Al4NP2As in P-4m2, No. 115 / DFT-LDA / me*: 0.18 m_e
Mg2Cd3ZnS6 in C222, No. 21 / DFT-LDA / me*: 0.16 m_e
GaAsSSe3 in P1, No. 1 / r2SCAN meta-GGA / me*: 0.67 m_e
RbIF6 in R-3, No. 148 / r2SCAN+D3(BJ)-ATM / me*: 2.52 m_e
LaAgF4 in P4/mmm, No. 123 / r2SCAN meta-GGA / me*: 0.57 m_e
ordered BeZnTe1.5S0.5 in Pm, No. 6 / r2SCAN+SOC / me*: 0.33 m_e
MgCd3Se2Te2 in Amm2 / HLE16 / me*: 0.19 m_e
K2Pd2PtTe4 in C2/m, No. 12 / r2SCAN+rVV10+SOC / me*: 0.42 m_e